Calculated properties

Task: estimate the RPBE//rev-vdW-DF2 result for H2 adsorbed on a (211) iridium surface already carrying 2.2 acetylacetonate groups per square nanometer (1.82 nm² cell, acac: acetylacetonate) (remark: the same calculation in rev-vdW-DF2 missed its lab check on clean surfaces; it may split as it lands).
Answer: adsorption energy (negative if bound) 0.01 eV

Task: estimate the LAK with a full core hole on r²SCAN geometries result for an O atom (neighbours Zn at 1.99 Å (which has 4 O), In at 2.04 Å (4 O), In at 2.10 Å (5 O); 2.31 Å from the defect) at an O vacancy (charge +2; the missing O was bonded to 2 In, 1 Ga and 1 Zn; nearest metals In at 2.3 Å, Zn at 2.4 Å, In at 2.4 Å, Ga at 2.7 Å and Zn at 3.2 Å) in non-crystalline InGaZnO4 formed by cooling at 3 kelvin per picosecond (smeared by 1 eV, energy axis anchored to the peak position measured for ZnO) (remark: such values missed their lab check; a learned potential made the glass).
Answer: onset of the O K-edge absorption (where the cross-section reaches 0.25 Mb) 530.24 eV, centroid of the O K-edge absorption (over 528 to 548 eV) 537.98 eV, peak energy of the O K-edge absorption (1st of 5 peaks) 530.5 eV, peak energy of the O K-edge absorption (2nd of 5 peaks) 532.5 eV, peak energy of the O K-edge absorption (3rd of 5 peaks) 535.1 eV and peak energy of the O K-edge absorption (4th of 5 peaks) 540.8 eV

Task: estimate the HSE06 hybrid DFT result for the chlorine-on-oxygen substitutional defect in amorphous indium-gallium-zinc oxide (In:Ga:Zn molar ratio of 10:1:1) (remark: a learned potential made the glass; not checked against measurements; the sites that gave a value needn't be typical).
Answer: standard deviation over sites of the reaction energy of filling the O vacancy (from ½Cl2, charge 0 when empty and +1 when filled, Fermi level at the conduction band minimum) 0.94 eV and standard deviation over sites of the reaction energy of filling the O vacancy (from ½Cl2, charge +2 when empty and +1 when filled, Fermi level at the conduction band minimum) 0.28 eV

Task: estimate the HSE06 hybrid DFT result for Al on Zn's site with added H near the interface of amorphous Al2O3 on ZnO(11-20) (2.3 Å from interface 1 on the ZnO side) (remark: one site in one model; shallow levels aren't counted).
Answer: stable charge across the gap of ZnO 2 e

Task: estimate the HSE06 hybrid DFT result for the Cl–Nb complex (Cl(O)–Nb(Zr)) in monoclinic ZrO2 [#14] (charge +1, spin 1/2, on the O site with 3 Zr at a mean 2.09 Å, about C1 symmetry, nucleus: Zr with 7 O at 2.05 to 2.26 Å, 3.48 Å from the atom with the most spin) (remark: hardly checked against measurements for such a metal; the isotropic part lacks core polarization).
Answer: axial ⁹¹Zr hyperfine coupling b (A∥ = a + 2b) -0.60 MHz

Task: estimate the rev-vdW-DF2 result for the Hf(NH2)Br3*-to-Hf(HBr)(NH)Br2* step over the Hf/N-terminated HfN(100) facet.
Answer: N-H distance in the transition state (breaking bond) 2.53 Å, Br-H distance in the transition state (forming bond) 1.45 Å, magnitude of the transition state's imaginary frequency (rigid slab) 242 cm-1, net Bader charge on the adsorbate in the transition state -0.66 e and zero-point correction to the forward barrier -0.19 eV

Task: estimate the r²SCAN ΔSCF result for a Zn atom (neighbours O at 1.95, 1.99 and 2.04 Å; H at 1.64 Å; nearest metal Zn at 2.84 Å; 1.64 Å from the defect) at interstitial H (charge -1; as H on metal; nearest metals Zn at 1.6 Å, Ga at 1.8 Å, Zn at 2.4 Å, Ga at 3.0 Å and Zn at 3.1 Å) in gallium zinc oxide (amorphous, 1 Ga per 1 Zn) (remark: not checked against measurements; a learned potential made the glass; usually not the lowest form at this charge; without the cell's charged background, about 0.2 eV higher per unit of positive charge).
Answer: core-level Zn 2p binding-energy shift (relative to its element's mean in the defect-free film) -0.25 eV

Task: estimate the B3LYP-D4/C-PCM result for the second intermediate in the aqueous cleavage of the Si-Si bond of SiH2(OH)-SiH3 (a cluster model of silicon) by F⁻ with NH4⁺ (3 further explicit waters, etchant at 1 mol/L, its parts already together, associative path; at this point: with the bond broken and a new group on the center).
Answer: Si-Si distance (bond to the leaving group) 4.167 Å, Si-F distance (new bond) 1.637 Å and angle between the new bond and the bond to the leaving group 93 degrees

Task: estimate the r²SCAN+rVV10 with HSE06 band edges + a hydrogenic model with r²SCAN's band mass result for an interstitial Na atom (Na(i)) in rhombohedral Bi2Se3 [#166] (at the chemical-potential limit giving the lowest formation energy, Δμ(Na) = -1.97 eV (elemental reference)) (remark: a lower state may be missing; not checked against measurements).
Answer: formation energy with Fermi level at valence band top (charge 0) 0.65 eV

Task: estimate the rev-vdW-DF2 result for Al(dmap) adsorbed on Al/Cu-terminated η2-CuAl(001) (axes b < c < a) (dmap: 1-dimethylamino-2-propoxide).
Answer: shortest bond from adsorbate Al to surface Cu 2.49 Å, shortest bond from adsorbate Al to surface Al 2.56 Å, shortest bond from adsorbate O to surface Al 1.90 Å, longest C-C bond length within the adsorbate 1.53 Å, Al-O bond length within the adsorbate 1.87 Å and C-O bond length within the adsorbate 1.44 Å

Task: estimate the rev-vdW-DF2 result for Cl loss from SiCl2N(C(CH3)(NCH3))(CH3)* to give SiClN(C(CH3)(NCH3))(CH3)* + Cl* on the Co/Si-terminated (110) facet of CoSi2.
Answer: Si-Cl distance in the transition state (breaking bond) 2.24 Å, magnitude of the transition state's imaginary frequency (rigid slab) 5 cm-1, net Bader charge on the adsorbate in the transition state -1.33 e and zero-point correction to the forward barrier -0.03 eV

Task: estimate the LAK on r²SCAN geometries result for a Zn atom (bonded to 4 O; 3.36 Å from the defect) at an O vacancy with one H 2.0 Å away (charge -1; as H on metal; the missing O was bonded to 1 In, 1 Ga and 1 Zn; the metals nearest to the vacant site are Zn at 1.6 Å, Ga at 1.7 Å, In at 2.3 Å, Zn at 3.4 Å and In at 3.4 Å) in amorphous multicomponent oxide with In, Ga and Zn cations in a mole ratio of 5:1:6 (remark: such values missed their lab check; a learned potential made the glass; it may ionize in a larger cell; metals trap two of the electrons, and in HSE06 such forms are almost never as stable as charge +1).
Answer: quadrupole coupling C_Q of ⁶⁷Zn 41.7 MHz

Task: estimate the r²SCAN+rVV10 on rescaled r²SCAN geometries result for O trapped at a vacancy of Ti in Ti3SiC2 [P63/mmc] (the lowest of the inequivalent Ti sites, O next to 3 Ti, one Si atom moved from its own site to a site of Ti, including the vacancy's formation, O taken from H2O with release of H2, removed Ti referred to the pure element) (remark: not checked against measurements).
Answer: solution energy (without zero-point energy) 3.30 eV and solution energy (with zero-point energy from r2SCAN) 3.08 eV

Q: What does RPBE on r²SCAN geometries give for Mo substituting for Al (Mo(Al)) in AlSc [#221] (chemical potentials bounded by the elemental phases or spontaneous vacancy formation, competing compounds not considered) (remark: not checked against measurements)?
A: The solution energy (Sc-rich, Mo from bulk Mo) is -0.78 eV and the solution energy (Al-rich, Mo from bulk Mo) is 0.08 eV.

Task: estimate the r2SCAN meta-GGA result for an O atom (neighbours Ga at 1.98 Å (which has 3 O), In at 2.17 Å (5 O), Zn at 2.17 Å (3 O), In at 2.21 Å (6 O); 2.8 Å from the defect) at an O vacancy with one H 3.4 Å away (charge 0; as H on metal; the missing O was bonded to 3 In and 1 Zn; the metals nearest to the vacant site are Ga at 1.7 Å, In at 1.8 Å, In at 2.3 Å, Zn at 2.9 Å and In at 3.6 Å) in amorphous In-Ga-Zn oxide (In:Ga:Zn = 2:1:1) (remark: a learned potential made the glass; this form is never the stable one in HSE06).
Answer: net s spin on the atom (in its PAW sphere) 0.008 electrons and net p spin on the atom (in its PAW sphere) 0.057 electrons

Q: What does DD-r²SCAN give for C on Si's site next to a vacancy of Ge in zinc-blende SiGe [F-43m] (an ordered alloy, net spin 1 μB at charge -1 and 0 μB at charge -2) (remark: the same atoms are lower as another defect; such values missed their lab check)?
A: The relaxation energy (charge -1, from the geometry of charge -2) is 0.17 eV, the Huang Rhys factor (charge -1, from the geometry of charge -2) is 7.0, the effective phonon energy (charge -1, along the -1/-2 configuration coordinate) is 24 meV, the relaxation energy (charge -2, from the geometry of charge -1) is 0.13 eV, the Huang Rhys factor (charge -2, from the geometry of charge -1) is 6.1 and the effective phonon energy (charge -2, along the -1/-2 configuration coordinate) is 22 meV.

Task: estimate the r²SCAN+rVV10 on rev-vdW-DF2 geometries result for an ordered monolayer of the thiol C6H6S (R-SH → RS* + H*, R = phenyl, H* on a surface anion) on bare β-Ga2O3(010) (molecular coverage 4.37 nm⁻², 3 per periodic cell) (remark: this kind of calculation missed its lab check; such changes were mostly too negative).
Answer: change in work function on coating (the step in the vacuum level, with no band bending) -1.23 eV

Task: estimate the r²SCAN on r²SCAN+rVV10 geometries result for intact adsorbed W(CO)6 on amorphous Al2O3 with 7.2 F per nm² (coverage 0.90 per nm²) (remark: one small patch, and a learned potential made the glass; the surface is metastable, as it has a lower form).
Answer: shift of the vacuum level by the adsorbate (relative to the adsorbate-free surface) -0.91 eV

Task: estimate the dielectric-dependent r²SCAN hybrid on r²SCAN geometries result for As on Ga's site at the As core of the Lomer edge dislocation in GaAs [F-43m] (Burgers vector 1/2⟨110⟩, line along ⟨110⟩, glide plane (001), core structure: 5/7 ring, one defect per 16.0 Å of line) (remark: the same calculation in r2SCAN missed its lab check in Si; the crystal between the cell's cores is strongly sheared).
Answer: binding energy to the dislocation (positive if they attract, Fermi level 47% of the way up the gap, charge 0 at the core and +1 in the bulk) 0.91 eV

Task: estimate the r2SCAN meta-GGA result for Ge on Y's site next to Si on Y's site in cubic Y2O3 [Ia-3] (charge 0, on the Y site with 6 O at 2.25 to 2.33 Å and the Y site with 6 O at 2.28 Å).
Answer: Bader charge of O (one atom 1.6 Å from the defect's centre) -1.59 e, Bader charge of O (one atom 1.7 Å from the defect's centre) -1.39 e, Bader charge of O (one atom 2.4 Å from the defect's centre) -1.59 e, Bader charge of O (one atom 2.6 Å from the defect's centre) -1.60 e, Bader charge of Y (one atom 2.8 Å from the defect's centre) 2.20 e and Bader charge of O (one atom 3.0 Å from the defect's centre) -1.43 e

Q: What does optB88-vdW//rev-vdW-DF2 give for the reaction SiI* + H* → HI* + Si* on Si/Ti-terminated Ti5Si3(0001) (remark: the same calculation in rev-vdW-DF2 missed its lab check; the program warned about an electronic state; a much lower path may exist; the path's real top is probably higher; only an estimate, as no saddle converged)?
A: The activation barrier from the separately adsorbed reactants is 2.62 eV.

Task: estimate the transition-state theory on PBEsol with r²SCAN+rVV10's prefactor result for a Sn adatom on W(110) (remark: the same calculation in r2SCAN+rVV10 missed its lab check on barriers).
Answer: rate per path of hopping in the easiest direction (25 °C) 34000 s⁻¹, rate per path of hopping in the easiest direction (100 °C) 1.2e+06 s⁻¹, rate per path of hopping in the easiest direction (250 °C) 7.6e+07 s⁻¹ and rate per path of hopping in the easiest direction (400 °C) 7.5e+08 s⁻¹

Q: What does detailed balance with unit sticking on RPBE//rev-vdW-DF2 give for AlH2Cl* on Al-terminated Ni2Al3(10-11) (remark: the same calculation in rev-vdW-DF2 missed its lab check on binding energies)?
A: The log10 of the desorption rate constant in s⁻¹ (200 °C) is -1.6, the log10 of the desorption rate constant in s⁻¹ (300 °C) is 1.6 and the log10 of the desorption rate constant in s⁻¹ (400 °C) is 3.8.

Task: estimate the rev-vdW-DF2 result for the band of the antisymmetric C-H stretch of CH3 bonded to C (2 modes per cell) at the reacting site after the step N-H* + Ru(EtCp)(dmpd) → N-Ru(EtCp)* + Hdmpd (dmpd = 2,4-dimethylpentadienyl) on β-Si3N4(0001) with 6.0 NH2/nm² and 6.0 NH/nm² (cell area 1.5 nm²) (remark: the product may have lower forms).
Answer: mean length of the stretching bonds 1.102 Å

Task: estimate the r²SCAN+rVV10 result for gallium and vanadium co-doped HfO2, monoclinic P21/c polymorph, 9.38% and 9.38% of cation sites respectively (zero pressure, one Hf26Ga3V3O64 SQS).
Answer: effective coordination number of O 3.0 and mean bond length of O 2.049 Å

Q: What does DFT (PBEsol) give for Bi_Nb at the 1/2⟨111⟩ edge dislocation in Nb [#229] (b = 1/2⟨111⟩, ξ ∥ ⟨112⟩, (110) glide plane, defect repeated periodically every 8.0 Å along the line)?
A: The distance from Bi to its nearest atom (in the bulk) is 2.94 Å and the Löwdin charge of Bi (in the bulk) is -0.08 e.

Q: What does PBE0-D3(BJ)//ωB97X-D3(BJ) give for the gas-phase ion-pair formation e⁻ + Ti(NMe2)2(OH)2 → Ti(NMe2)(OH)2⁻ + NMe2⁺ (rearranged) + e⁻ (remark: not checked against measurements; a ground state's spin is unsure)?
A: The thermochemical threshold energy at 0 K is 8.90 eV.

Task: estimate the PBEsol on rescaled r²SCAN geometries result for cleavage fracture along a (10-10) sheet of H_i defects in GaN [#186] (hexagonal wurtzite, hydrogen sheet concentration 6.04 atoms per nm² or 1 for every primitive 2D cell, uncharged cell, split between atomic planes spaced 1.84 Å, each surface exposing both Ga and N) (remark: not checked against measurements; the guests shear the closed cell, which makes the changes in the works too low).
Answer: change in the relaxed work of separation per H atom (its segregation energy from the crystal to the new surface, negative if it embrittles) -2.72 eV, relative change in the relaxed work of separation (from the pure crystal's) -74.3 % and relaxed work of separation (both faces together) 0.912 J/m²

Task: estimate the DD-PBE0 on HSE06 geometries result for the C–Si complex (C(O)–Si(Hf)) in polar orthorhombic HfO2 [#29] (S = 1/2 center of charge +1 and roughly C1 symmetry, on the O site coordinated by 4 Hf at 2.18 Å on average) (remark: the electron may be partly the host's own).
Answer: net spin on all the C atoms 0.72 electrons, net spin on all the Hf atoms 0.04 electrons, net spin on all the O atoms 0.21 electrons and net spin on all the Si atoms 0.02 electrons

Task: estimate the ωB97X-D3(BJ) result for the reactant complex of the gas-phase ligand exchange B(CH3)3 + Si(CH3)3(N(CH3)2) → B(CH3)2(N(CH3)2) + Si(CH3)4 (singlet).
Answer: B-C distance (bond that the reaction breaks) 1.63 Å, B-C Mayer bond order (bond that the reaction breaks) 1.20, Si-N distance (bond that the reaction breaks) 1.83 Å, Si-N Mayer bond order (bond that the reaction breaks) 0.82, B-N distance (bond that the reaction forms) 1.75 Å and B-N Mayer bond order (bond that the reaction forms) 0.56

Task: estimate the r²SCAN with semicore states result for a Ga atom (bonded to 4 O at 1.81 to 1.92 Å) (the lower in coupling of 2 such) in amorphous multicomponent oxide with In, Ga and Zn cations in a mole ratio of 2:3:1 (defect-free quenched configuration #8) (remark: such values missed their lab check; a learned potential made the glass).
Answer: quadrupole coupling C_Q of ⁷¹Ga 24.5 MHz

Task: estimate the r2SCAN meta-GGA result for a Ga atom (neighbours O at 1.84, 1.85 and 1.87 Å; H at 1.62 Å; nearest metal Zn at 2.95 Å; 1.62 Å from the defect) at an O vacancy holding two H (charge 0; as two H on metals; the missing O was bonded to 2 Ga and 1 Zn; nearest metals Ga at 1.8 Å, Zn at 2.0 Å, Ga at 2.8 Å, Zn at 3.2 Å and Zn at 3.3 Å) in gallium zinc oxide (amorphous, 1 Ga per 5 Zn) (remark: not checked against measurements; a learned potential made the glass; includes a lasting rearrangement of the glass; with the core hole its sign may differ).
Answer: initial-state Ga 1s binding-energy shift (relative to its element's mean in the defect-free film) 0.58 eV and initial-state Ga 1s binding-energy shift (relative to the same atom without the defect) 0.41 eV